{"formula": "monoclinic HfO₂", "case": "Ti_Hf defect, charge -2, spin 1, about C1 symmetry, nucleus: Hf with 7 O at 2.06 to 2.25 Å, 4.02 Å from the atom with the most spin", "xc": "r²SCAN on HSE06 geometries", "Voronoi spin population of the atom [electrons]": 0.006}